Computed values

vdW-DF2 gives a (100)-oriented Nb3Al8 surface in C2/m, no. 12 (4.6 Å thin film) a work function of 3.83 eV.
hybrid DFT (HSE06) gives a (10-10)-oriented Au3Cu surface in R-3m, no. 166 (8.2 Å thin film) a work function of 4.97 eV.
hybrid DFT (HSE06) gives a (110)-oriented Ba2P surface in Fd-3m, no. 227 (11.6 Å thin film) a work function of 2.19 eV.
N12 gives a (11-20)-oriented film of ScInAl (~14 Å thick, outermost Al replaced by Mg) a work function of 3.88 eV.
optPBE-vdW predicts that the (11-20) surface of AgCuAl3 in P-3m1 (8.4 Å film) has a work function of 4.56 eV.
r²SCAN+D3(BJ) gives the (10-10) surface of RbMo3Se3 in P63/m (8.0 Å film) a work function of 2.89 eV.
r²SCAN+SOC gives the (11-20) surface of Ti4InSiC2 in P-6m2 (7.7 Å film) a work function of 3.35 eV.
hybrid DFT (HSE06) gives a (110)-oriented Ti3Ru surface in P4/mmm, no. 123 (6.4 Å thin film) a work function of 4.25 eV.